First-principles data

According to r2SCAN on r2SCAN+rVV10 geometries, a surface Ru atom (bonded to 9 Ru, and to C of the adsorbate; 0.1 Å above the adsorbate-free surface's top heavy atom; one of 2 alike) beside intact adsorbed CF2 on pristine ruthenium (0001) substrate (surface coverage 0.99 nm⁻²) has a ground-state partial charge on Ru from Bader analysis of 0.08 e and a Ru Bader charge (core-hole state, incl. hole charge) of -0.23 e.